Calculated properties

- magnesium boronitride [P4/mmm]: r²SCAN net spin moment 0.00 Bohr magnetons per atom
- Pr₂GeAs [Cmcm]: r²SCAN shear modulus of elasticity 44 GPa, Young modulus 109 GPa
- Ni₃Cu₄Zn [C2/m], (311̄) surface: r²SCAN (remark: on (31−1), N next to Ni, H to Cu and Ni) r²SCAN co-adsorption energy of adjacent NH₃ fragments -0.80 eV
- MgS [F-43m]: TDDFT on the F centre (PBE0, in an embedded cluster) TDDFT mean energy of the F-centre absorption band 2.96 eV, lowest F-center absorption energy (TDDFT) 2.961 eV, F-center band splitting (TDDFT) 0.00 eV
- Ir₂Si [Pnma]: LDA cell volume per atom 13.1 Å³/atom
- Zr₆Sb₂N [C2/m]: r²SCAN ρ_calc 7.29 g/cc, ΔE vs. competing phases 43 meV per atom, cohesive energy per atom 5.80 eV/atom, total DOS at the Fermi energy 0.53 per eV per atom
- beta-bismuth orthoarsenate, neutral vacant oxygen site, O-rich: PBE0 formation energy E_f 2.17 eV
- W₃TeO₁₂ [P1], (100) surface: r²SCAN+rVV10 (remark: from the mean of two faces 0.4 eV apart) electron affinity (semilocal DFT) 6.97 eV, VBM depth below vacuum (semi-local functional) 9.42 eV
- BaCa₂Zn [P4mm]: r²SCAN largest local moment 0.06 Bohr magnetons, volume magnetization μ0M 0.00 T, absolute DOS spin polarization at EF 31 %, ferromagnetic stabilization energy relative to the lowest competing magnetic order 20 meV per magnetic atom
- NiPdSi₂ [P2₁/m], (001) surface, no spin: r²SCAN E_vac − EF 4.59 eV
- Al7ZrTi8N16 [P-1], (312) surface: r²SCAN E_vac − EF 2.60 eV
- CeNiPb [Pnma]: r²SCAN bulk modulus B0 70 GPa
- Ag₂Zn₂TeO₆ [C2/m]: r²SCAN shear modulus of elasticity 25 GPa, Young modulus 67 GPa
- ZnAlSbTe [Pmn2₁]: the study of doping limits (r²SCAN+rVV10, against HSE06's band edges) p-type doping limit above the VBM 0.06 eV, n-type Fermi-level limit below EC 0.857 eV
- ZrCdZn₂ [P4/mmm], no spin: r²SCAN cell volume per atom 18.0 Å³/atom
- orthorhombic copper cadmium germanium sulfide, (010) surface: the study of adsorption in HSE06 (starting from r²SCAN's structures) energy of hydrogen adsorption with the Heyd–Scuseria–Ernzerhof (HSE06) functional 1.19 eV